Compound	Case	Functional	Remark	Result
adsorbate-free W (110) facet	surface W atom (bonded to 10 W, and to O and C of the adsorbate; 0.1 Å above the adsorbate-free surface's top heavy atom; one of 2 alike) beside reacted Mo(CO)6 (split into C5MoO5 (on W) and CO (on W)), coverage 0.88 × 10¹⁴ cm⁻²	PBEsol ΔSCF on r²SCAN+rVV10 geometries	its lab check passed, but had no case like this; other products may be lower	binding energy E_b of the tungsten 4f7/2 level with respect to the Fermi energy after calibration to one experimental line 31.56 eV; ΔBE(W 4f7/2) vs. the substrate peak 0.17 eV
amorphous Al2O3 between W(110) electrodes with 6.2 more O per nm²	W atom (bonded to 1 O at 2.11 Å and 10 W at 2.63 to 3.19 Å; in the electrode's outer plane) in a stack	r²SCAN ΔSCF	atoms' shifts narrowly missed their lab check; one small model of the interface; the stack has a lower, rebuilt form	binding energy of the tungsten 4f7/2 core level from the Fermi energy, calibrated using one experimental line 31.17 eV; W 4f binding energy shift relative to the average peak position in the electrode interior 0.06 eV
amorphous SiO2 between W(110) electrodes with 1.8 more O per nm²	mean line of the regular W atoms inside the electrode in a stack	PBEsol ΔSCF on r²SCAN geometries	one small model of the interface; the stack has a lower, rebuilt form	binding energy of the tungsten 4f7/2 core level from the Fermi energy, calibrated using one experimental line 31.15 eV
amorphous InGaZnO4 with 6.9 OH per nm²	W atom (in F5W; bonded to 5 F, and to 2 O of the surface) of the adsorbed product of the step O-H* + WF6 → O-WF5* + HF, coverage 0.86 per nm²	PBEsol ΔSCF on r²SCAN+rVV10 geometries	its lab check passed, but had no case like this; one small patch, and a learned potential made the glass; the surface is metastable, as it has a lower form; its calibration, in a metal, may not carry over; the product may have lower forms; less sure, as electrons probably drifted into a level that the hole pulls down; functionals disagree widely; less sure for a transition metal in a compound	W 4f7/2 binding energy (referenced to the vacuum level of the adsorbate-free surface, calibrated to one measured line) 41.29 eV
clean α-Al2O3(0001)	W atom (bonded to 6 C) of intact adsorbed W(CO)6, coverage 0.73 × 10¹⁴ cm⁻²	PBEsol ΔSCF on r²SCAN+rVV10 geometries	its lab check passed, but had no case like this; its calibration, in a metal, may not carry over; less sure, as electrons probably drifted into a level that the hole pulls down; less sure for a transition metal in a compound	W 4f7/2 binding energy (referenced to the vacuum level of the adsorbate-free surface, calibrated to one measured line) 38.86 eV
amorphous SiO2 with 4.1 OH groups/nm²	W atom (in F3W; bonded to 3 F, and to 3 O of the surface) of the adsorbed product of the step O-H* + (O)2WF4* → (O)3WF3* + HF (earlier: WF6 binds at O-H and loses F as HF, then the grafted group loses F as HF to another O-H), coverage 0.69 × 10¹⁴ cm⁻²	HSE06 ΔSCF on r²SCAN+rVV10 geometries	its lab check passed, but had no case like this; one small patch, and a learned potential made the glass; the surface is metastable, as it has a lower form; its calibration, in a metal, may not carry over; the product may have lower forms; less sure, as electrons probably drifted into a level that the hole pulls down; functionals disagree widely; less sure for a transition metal in a compound	W 4f7/2 binding energy (referenced to the vacuum level of the adsorbate-free surface, calibrated to one measured line) 44.01 eV
W(001)/o-Hf0.5Zr0.5O2/W(001) heterostructure with excess O at an areal density of 6.0 nm⁻²	W atom (bonded to 1 O at 2.16 Å and 10 W at 2.73 to 3.28 Å; bonded to the added O; 3.1 Å into the electrode from the electrode's outer plane that the polarization points towards) at interstitial O (3.0 Å into the electrode from the electrode's outer plane that the polarization points towards) in a stack	r²SCAN ΔSCF	atoms' shifts narrowly missed their lab check; one small model of the interface; the stack has a lower, rebuilt form	binding energy of the tungsten 4f7/2 core level from the Fermi energy, calibrated using one experimental line 31.36 eV; W 4f BE shift vs. the mean BE inside the defect-free electrode 0.38 eV
amorphous HfO2 between W(110) electrodes	W atom (bonded to 2 O at 2.18 to 2.22 Å and 10 W at 2.65 to 3.32 Å; in the electrode's outer plane) in a stack	r²SCAN ΔSCF	atoms' shifts narrowly missed their lab check; one small model of the interface; the stack has a lower, rebuilt form	binding energy of the tungsten 4f7/2 core level from the Fermi energy, calibrated using one experimental line 31.47 eV; W 4f binding energy shift relative to the average peak position in the electrode interior 0.38 eV
bare RuAl(110)	W atom (in Cl3W; bonded to 3 Cl, and to 2 Ru and 2 Al of the surface) of reacted WCl5 (split into Cl3W (on Al and Ru) and 2 × Cl (on Al and Ru)), coverage 1.00 per nm²	RPBE ΔSCF on r²SCAN+rVV10 geometries	its lab check passed, but had no case like this; its calibration, in a metal, may not carry over; other products may be lower; less sure for a transition metal in a compound	binding energy E_b of the tungsten 4f7/2 level with respect to the Fermi energy after calibration to one experimental line 32.53 eV
adsorbate-free (111) surface of CoSi2 with Si/Co/Si as its top three atomic layers	W atom (bonded to 6 C, and to Si of the surface) of intact adsorbed W(CO)6, coverage 0.91 × 10¹⁴ cm⁻²	RPBE ΔSCF on r²SCAN+rVV10 geometries	its lab check passed, but had no case like this; partly dissociated, with a bond stretched by over 18%; its calibration, in a metal, may not carry over; at best metastable, as a reacted form is lower; less sure for a transition metal in a compound	binding energy E_b of the tungsten 4f7/2 level with respect to the Fermi energy after calibration to one experimental line 31.42 eV
Ir(111)-(2×2) with 0.25 ML of O in fcc sites	W atom (in C4O4W; bonded to 4 C, and to O and 2 Ir of the surface) of reacted W(CO)6 (split into C4O4W (on Ir and O) and 2 × CO (on Ir)), coverage 0.98 × 10¹⁴ cm⁻²	r²SCAN ΔSCF on r²SCAN+rVV10 geometries	its lab check passed, but had no case like this; its calibration, in a metal, may not carry over; other products may be lower; less sure for a transition metal in a compound	binding energy E_b of the tungsten 4f7/2 level with respect to the Fermi energy after calibration to one experimental line 31.01 eV
h-BN on monolayer WSe2	mean line of the regular W atoms inside the monolayer WSe2 in a stack	r²SCAN ΔSCF on HSE06+D3(BJ) geometries	one small model of the interface	core-level W 4f7/2 binding energy (from the valence band maximum of monolayer WSe2, calibrated to one measured line) 31.57 eV
Ru(0001), with a quarter layer of O in hcp hollows (2×2)	W atom (bonded to 6 F, and to O of the surface) of intact adsorbed WF6, coverage 0.99 per nm²	PBEsol ΔSCF on r²SCAN+rVV10 geometries	its lab check passed, but had no case like this; partly dissociated, with a bond stretched by over 18%; its calibration, in a metal, may not carry over; a bond of the surface opens; less sure for a transition metal in a compound	binding energy E_b of the tungsten 4f7/2 level with respect to the Fermi energy after calibration to one experimental line 34.47 eV
bare NiSi(010), in the setting Pnma, whose b is the shortest axis	W atom (bonded to 6 C) of intact adsorbed W(CO)6, coverage 0.89 per nm²	r²SCAN ΔSCF on r²SCAN+rVV10 geometries	its lab check passed, but had no case like this; the thin slab distorts; the surface is metastable, as it has a lower form; its calibration, in a metal, may not carry over; a bond of the surface opens; less sure for a transition metal in a compound	binding energy E_b of the tungsten 4f7/2 level with respect to the Fermi energy after calibration to one experimental line 31.22 eV
gaseous tetrafluorooxotungsten (WOF4)	W atom (bonded to O and 4 F), free gas-phase molecule	PBEsol ΔSCF on r²SCAN+rVV10 geometries	its lab check passed, but lacked some of these elements; its calibration, in a metal, may not carry over; functionals disagree widely; less sure for a transition metal in a compound	E_B(W 4f7/2) (E_vac = 0, calibrated to one experimental line) 44.14 eV
amorphous HfO2 with 6.7 OH groups/nm²	W atom (bonded to 6 F, and to O of the surface) of intact adsorbed WF6, coverage 0.84 × 10¹⁴ cm⁻²	PBEsol ΔSCF on r²SCAN+rVV10 geometries	its lab check passed, but had no case like this; one small patch, and a learned potential made the glass; partly dissociated, with a bond stretched by over 18%; its calibration, in a metal, may not carry over; a bond of the surface opens; less sure, as electrons probably drifted into a level that the hole pulls down; functionals disagree widely; less sure for a transition metal in a compound	W 4f7/2 binding energy (referenced to the vacuum level of the adsorbate-free surface, calibrated to one measured line) 41.01 eV